First-principles data

r²SCAN+rVV10 predicts that wurtzite GaN with Be on 6.25% of the cation sites and compensating vacancies on 2.08% of the N sites (unstressed single-domain crystal, disorder represented by a single Ga₄₅Be₃N₄₇ quasirandom cell) has a clamped-ion e33 of -0.82 C m⁻², a piezoelectric tensor component e33, internal-displacement contribution of 1.61 C m⁻² and a clamped-ion elastic constant C33 of 457 GPa. r²SCAN+rVV10 predicts that Al₀.₇₅Sc₀.₂₅N (wurtzite), Zr content 6.25% of cation sites, compensating cation vacancies 2.08% of cation sites ((0001) film, -2% epitaxial strain, one Al₃₂Sc₁₂Zr₃N₄₈ SQS supercell, single-domain state) has a clamped-ion e33 of -0.56 C m⁻², a piezoelectric tensor component e33, internal-displacement contribution of 2.81 C m⁻² and a clamped-ion elastic constant C33 of 404 GPa. r²SCAN+rVV10 gives Pca2₁ ZrO₂ with 6.25% Sc on cation sites, compensated by vacancies on 1.56% of O sites ((001) film, +2% biaxial strain, Zr₃₀Sc₂O₆₃ SQS cell, single domain, axis 1 = long axis, axis 3 ∥ P (fluorite reference)) a clamped-ion e33 of 0.57 C m⁻², a piezoelectric tensor component e33, internal-displacement contribution of -2.62 C m⁻² and a clamped-ion elastic constant C33 of 402 GPa. r²SCAN+rVV10 predicts that Pca2₁ ZrO₂ with 6.25% Y on cation sites, compensated by vacancies on 1.56% of O sites ((001) film, -3% biaxial strain, Zr₃₀Y₂O₆₃ SQS cell, single domain, axis 1 = long axis, axis 3 ∥ P (fluorite reference)) (remark: functionals disagree widely) has a clamped-ion e33 of 0.67 C m⁻² and a piezoelectric tensor component e33, internal-displacement contribution of -1.31 C m⁻². r²SCAN+rVV10 predicts that polar orthorhombic (Pca21) Hf0.5Zr0.5O2 with Y on 6.25% of the cation sites and compensating vacancies on 1.56% of the O sites ((111) film at 0% biaxial strain, one quasi-random Hf15Zr15Y2O63 cell, single domain, axis 1 the long one and 3 along the polarization as counted from fluorite) has a clamped-ion e33 of 0.60 C m⁻², a piezoelectric tensor component e33, internal-displacement contribution of -1.95 C m⁻² and a clamped-ion elastic constant C33 of 429 GPa. r²SCAN+rVV10 predicts that wurtzite Al0.67Sc0.33N with Mg on 4.17% of the cation sites and O on 4.17% of the anion sites (stress-free, one quasi-random Al30Sc16Mg2N46O2 cell, single domain) has a clamped-ion e33 of -0.45 C m⁻², a piezoelectric tensor component e33, internal-displacement contribution of 3.31 C m⁻² and a clamped-ion elastic constant C33 of 350 GPa. r²SCAN+rVV10 predicts that polar orthorhombic (Pca21) Hf0.5Zr0.5O2 with Y on 6.25% of the cation sites, compensating vacancies on 1.56% of the O sites and uncompensated vacancies on 3.12% of the O sites (stress-free, one quasi-random Hf15Zr15Y2O61 cell, single domain, axis 1 the long one and 3 along the polarization as counted from fluorite) has a clamped-ion e33 of 0.58 C m⁻², a piezoelectric tensor component e33, internal-displacement contribution of -2.28 C m⁻² and a clamped-ion elastic constant C33 of 417 GPa. r²SCAN+rVV10 gives polar orthorhombic (Pca21) HfO2 with Pb on 3.12% of the cation sites and compensating vacancies on 1.56% of the O sites (stress-free, one quasi-random Hf31PbO63 cell, single domain, axis 1 the long one and 3 along the polarization as counted from fluorite) a clamped-ion e33 of 0.62 C m⁻², a piezoelectric tensor component e33, internal-displacement contribution of -1.95 C m⁻² and a clamped-ion elastic constant C33 of 440 GPa.